Calculated properties

wolframite-type NiMoO₄ (P2/c), Al_Ni, 1 out of 4 | PBEsol+U (remark: not the ground state) | M_tot per cell 5 μB | maximum atom-resolved spin moment 1.623 μB
Cd2ZnS2Se (Cm), neutral Cd-on-Zn antisite (site 1 of 2), 24-atom cell, from the pure elements | PET-OMAD-S+D3(BJ) (machine-learned potential) | E_form 0.31 eV
tetragonal FeCo₂Ga₄ (I4/mmm) | LDA | near-Fermi-level density of states (DOS, window half-width ≈ 0.4 eV) 0.580 states/eV per atom | near-E_F spin polarization -3.93 % | maximum atom-resolved spin moment 0.423 μB
orthorhombic Sr₂La₂O₅ (Cmce), (001) surface plane, 13.6 Å slab | vdW-DF-C09 (remark: doubtful: it includes the strain energy of another functional's geometry) | surface energy σ 1.72 J/m^2
Co2HfSi2 (I4/mmm), Bi substituting for Si, 1 in 10 | HSE12s | near-Fermi-level density of states (DOS, window half-width ≈ 0.4 eV) 0.285 states/eV per atom
tetragonal Zr₂TiGe₂ (P4/mbm), (100) surface plane, 10.4 Å slab | r2SCAN | calculated bandgap 0.00 eV
hexagonal BaPdTe (P6₃/mmc), Sr_Ba, 1 out of 8 | HSE06 | energy of substitution 0.28 eV
monoclinic Ta₂Mo (C2/m), (100) surface plane, 16.0 Å slab | PBEsol | work function φ 4.01 eV
trigonal BaLaAu₂Zn₂ (P-3m1) | r2SCAN+SOC | near-Fermi-level density of states (DOS, window half-width ≈ 0.4 eV) 0.651 states/eV per atom
rhombohedral BaBi₂B₂O₇ (R32) | DD-RSH-CAM | calculated bandgap 4.69 eV
trirutile WV₂O₆, Ta_V, 1 out of 8 | r2SCAN-L | near-Fermi-level density of states (DOS, window half-width ≈ 0.4 eV) 0.367 states/eV per atom | near-E_F spin polarization 90.56 % | M_tot per cell 16 μB | maximum atom-resolved spin moment 1.919 μB
orthorhombic AuSnInSe₃ (Cmcm) | r2SCAN | mean atomic volume 25.8 Å³/atom